First-principles data

[HSE06] Zn₂MnTa₂O₈ (C2/c, no. 15): sizes of the largest moments within atomic spheres (Mn) = 4.25 μB
[r2SCAN] ScNi₄Ga₂Al (R3̄m, no. 166): mean Bader charge (Sc) = 1.51 e, mean Bader charge (Ni) = -0.86 e, mean Bader charge (Ga) = 0.04 e, mean Bader charge (Al) = 1.83 e
[r2SCAN] YRh₃Ge₂ (P6₃/mmc, no. 194): mean Bader charge (Y) = 1.79 e, mean Bader charge (Rh) = -0.71 e, mean Bader charge (Ge) = 0.17 e
[HSE06] Ga₂IrO₆ (Pnnm, no. 58): sizes of the largest moments within atomic spheres (Ir) = 0.35 μB, sizes of the largest moments within atomic spheres (O) = 0.15 μB
[r²SCAN+SOC] Hg₃MnO₂F₆ (P3̄m1, no. 164): orbital moments (spins along c, Mn) = -0.019 μB, orbital moments (spins along a, Mn) = -0.020 μB
[r2SCAN] ScHf₃N (Pmn2₁, no. 31): electrons per atom (filled shells, Sc 3d) = 1.7, band centre from the Fermi level (filled shells, Sc 3d) = -1.14 eV, electrons per atom (filled shells, Hf 5d) = 2.9, band centre from the Fermi level (filled shells, Hf 5d) = -1.58 eV, electrons per atom (filled shells, N 2p) = 4.1, band centre from the Fermi level (filled shells, N 2p) = -4.86 eV
[r2SCAN] LaAu (Pnma, no. 62): states at the Fermi level per eV per atom of its element (La 5d) = 0.95, states at the Fermi level per eV per atom of its element (La 4f) = 0.12, states at the Fermi level per eV per atom of its element (Au 5d) = 0.050
[r2SCAN] Mg₄CrRh₅ (P4/mmm, no. 123): nearest neighbours (Cr–Rh) = 2.60 Å, nearest neighbours (Mg–Rh) = 2.65 Å
[r2SCAN] YPt3P (I4mm): interband ε2 (3 eV) = 13, interband ε2 (5 eV) = 7.4
[r2SCAN] CaAuAl6 (P4/mmm): permittivity at 633 nm (ε1) = 8.4, permittivity at 633 nm (ε2) = 24
[r²SCAN+rVV10] InSbSe (Pm, no. 6): bulk modulus = 22 GPa
[r2SCAN] BaAu5Ga2 (Pnma): states at the Fermi level per eV per atom of its element (Ba 5d) = 0.37, states at the Fermi level per eV per atom of its element (Au 5d) = 0.074, states at the Fermi level per eV per atom of its element (Ga 4s) = 0.071, states at the Fermi level per eV per atom of its element (Ga 4p) = 0.49
[r2SCAN] CsAl3(Se2O5)3(SeO3)2 (P-62c): formation energy = -1.5 eV per atom
[r²SCAN+rVV10] Cs6Au2ClF3 (C2/m): field gradient Vzz (Cl) = 0.68 ×10²¹ V/m², field gradient's asymmetry (Cl) = 0.07, quadrupole coupling size (Cl) = 1.35 MHz, highest NQR line (Cl) = 0.675 MHz
[r²SCAN+U] vanadium(IV) oxyfluoride (P1, no. 1): electron density of states mass = 8.0 m_e, effective density of conduction states at 300 K = 5.7e+20 per cm³, distance to the next conduction band of its spin = 0.00 eV, distance to the conduction bottom of the other spin = 0.29 eV, hole mass = 6.1 m_e, hole density of states mass = 6.8 m_e
[r2SCAN] V₁₁Ge₈ (Pnma, no. 62) (remark: metallic, and in good metals electrons carry most of the heat): bulk over shear modulus = 1.27, longitudinal sound speed = 6.11 km/s, transverse sound speed = 3.79 km/s, mean sound speed = 4.18 km/s, Debye temperature = 514 K, minimum lattice thermal conductivity = 1.3 W/(m K)